Computed values

Task: estimate the r2SCAN+rVV10 shifted to the HSE06 gap result for C₁₅H₁₁AsOS₂ [#9].
Answer: zero-frequency electronic refractive index 1.92, electronic dielectric constant 3.70, n at 589 nm 2.02, birefringence in the long-wavelength limit 0.157, birefringence Δn at 589 nm 0.234 and Abbe's number 11

Task: estimate the r2SCAN+U shifted to the HSE06 gap result for Ti₅Cr₂O₁₃ [#2].
Answer: zero-frequency electronic refractive index 2.37, electronic dielectric constant 5.62, n at 589 nm 2.48, birefringence in the long-wavelength limit 0.147, birefringence Δn at 589 nm 0.161 and Abbe's number 15

Task: estimate the r2SCAN+U shifted to the HSE06 gap result for Co₂Rb₂O₃ [#62].
Answer: zero-frequency electronic refractive index 1.79, electronic dielectric constant 3.22, n at 589 nm 1.86, birefringence in the long-wavelength limit 0.062, birefringence Δn at 589 nm 0.080 and Abbe's number 16

Task: estimate the r2SCAN+U+rVV10 shifted to the HSE06 gap result for KMgMnCl6 [C2/c].
Answer: zero-frequency electronic refractive index 1.79, electronic dielectric constant 3.21, n at 589 nm 1.82, birefringence in the long-wavelength limit 0.217, birefringence Δn at 589 nm 0.350 and E_onset (direct absorption, α = 1/μm) 1.86 eV

Q: What does r2SCAN+rVV10 shifted to the HSE06 gap give for MgCaP₂Se₆ [#146]?
A: The zero-frequency electronic refractive index is 2.46, the electronic dielectric constant is 6.04, the n at 589 nm is 2.61, the birefringence in the long-wavelength limit is 0.290, the birefringence Δn at 589 nm is 0.346 and the Abbe's number is 13.

Q: What does r2SCAN+rVV10 shifted to the HSE06 gap give for HgCdTe2 [Cm]?
A: The zero-frequency electronic refractive index is 3.03, the electronic dielectric constant is 9.16, the n at 589 nm is 3.21, the birefringence in the long-wavelength limit is 0.022, the birefringence Δn at 589 nm is 0.045 and the E_onset (direct absorption, α = 1/μm) is 0.78 eV.

Task: estimate the r2SCAN+U shifted to the HSE06 gap result for Er₂CoS₂O₁₄Te₂ [#2].
Answer: zero-frequency electronic refractive index 1.82, electronic dielectric constant 3.31, n at 589 nm 1.85, birefringence in the long-wavelength limit 0.084, birefringence Δn at 589 nm 0.093 and Abbe's number 44

Task: estimate the r2SCAN+rVV10 shifted to the HSE06 gap result for CaOHI [#12].
Answer: zero-frequency electronic refractive index 1.88, electronic dielectric constant 3.53, n at 589 nm 1.92, birefringence in the long-wavelength limit 0.032, birefringence Δn at 589 nm 0.034 and Abbe's number 29